Computed values

Ti2Cu3Ag3 (P21/m), 2 + 2 superlattice / LDA (remark: doubtful: it includes the strain energy of another functional's geometry) / E$_f$ 0.0 eV/atom
magnesium gold boride (MgAuB$_4$) (P6/mmm), 2/2 SL / TM / E$_f$ 0.2 eV/atom
intermetallic Ni$_2$Cu (P$\bar{3}$m1) / WC (remark: doubtful: it includes the strain energy of another functional's geometry) / E$_f$ 0.0 eV/atom
intermetallic Nb$_5$V$_5$Pd$_2$ (Pmmm), 1/1 SL / AM05 / E$_f$ 0.0 eV/atom